With r²SCAN, we obtain for Mg on Hf's site in monoclinic HfO2 in P21/c (net spin 1 μB at charge -1 and 0 μB at charge -2) (remark: one charge is never the lowest (negative U); the host also self-traps holes; from an extrapolated curve; such barriers missed their lab check, and real ones can be far lower) a classical capture barrier from the configuration-coordinate curves (hole capture at charge -2) of 0.01 eV and a Marcus capture barrier (hole capture at charge -2) of 0.05 eV.

Calculations on a sulfur dopant on a silicon site in 4H-silicon carbide (on the quasi-cubic site of Si, net spin 0 μB at charge 0 and 1 μB at charge -1, in a metastable form at charge 0) with r²SCAN (remark: from an extrapolated curve; such barriers missed their lab check, and real ones can be far lower) yield a classical capture barrier from the configuration-coordinate curves (electron capture at charge 0) of 0.02 eV, a Marcus capture barrier (electron capture at charge 0) of 0.02 eV and a Marcus capture barrier (hole capture at charge -1) of 2.02 eV.

With HSE06, we obtain for a carbon dopant on an oxygen site in monoclinic gallium oxide (on the O site with 3 Ga neighbours at a mean 1.91 Å, net spin 0 μB at charge +2 and 1 μB at charge +1, in a metastable form at charge +1) (remark: one charge is never the lowest (negative U); from an extrapolated curve; such barriers missed their lab check, and real ones can be far lower) a classical capture barrier from the configuration-coordinate curves (electron capture at charge +2) of 0.00 eV.

With HSE06, we obtain for a rhenium dopant on a silicon site in beta-silicon nitride (net spin 1 μB at charge -4 and 2 μB at charge -5, in a metastable form at charge -4) (remark: one charge is never the lowest (negative U); a lower electronic state was found; an unsure charge correction; such barriers missed their lab check, and real ones can be far lower) a classical capture barrier from the configuration-coordinate curves (electron capture at charge -4) of 0.16 eV and a Marcus capture barrier (electron capture at charge -4) of 0.20 eV.

With DD-r²SCAN, we obtain for the vacancy-lithium pair (Vac(O)–Li(Zn)) in IGZO (InGaZnO4) in P2/m, no. 10 (with its cations ordered, on the O site with 3 In + 1 Zn neighbours at a mean 2.12 Å, net spin 0 μB at charge +1 and 1 μB at charge 0, in a metastable form at charge +1) (remark: one charge is never the lowest (negative U); from an extrapolated curve; such barriers missed their lab check, and real ones can be far lower) a classical capture barrier from the configuration-coordinate curves (electron capture at charge +1) of 0.03 eV, a Marcus capture barrier (electron capture at charge +1) of 0.04 eV and a Marcus capture barrier (hole capture at charge 0) of 1.48 eV.

Calculations on Ga on Si's site next to interstitial C in diamond cubic Si in Fd-3m (net spin 1 μB at charge 0 and 0 μB at charge -1, in a metastable form at charge 0) with HSE06 (remark: such barriers missed their lab check, and real ones can be far lower) yield a classical capture barrier from the configuration-coordinate curves (electron capture at charge 0) of 0.33 eV, a Marcus capture barrier (electron capture at charge 0) of 0.31 eV and a Marcus capture barrier (hole capture at charge -1) of 0.75 eV.

With HSE06, we obtain for Li on Ga's site next to a vacancy of N in wurtzite GaN in P63mc (net spin 0 μB at charge +1 and 1 μB at charge 0) (remark: one charge is never the lowest (negative U); such barriers missed their lab check, and real ones can be far lower) a classical capture barrier from the configuration-coordinate curves (electron capture at charge +1) of 0.15 eV, a Marcus capture barrier (electron capture at charge +1) of 0.17 eV, a classical capture barrier from the configuration-coordinate curves (hole capture at charge 0) of 0.07 eV and a Marcus capture barrier (hole capture at charge 0) of 0.04 eV.

With DD-r²SCAN, we obtain for Sc on Si's site in alpha-quartz SiO2 in P3221 (net spin 1 μB at charge 0 and 0 μB at charge -1) (remark: from an extrapolated curve; such barriers missed their lab check, and real ones can be far lower) a classical capture barrier from the configuration-coordinate curves (hole capture at charge -1) of 0.63 eV.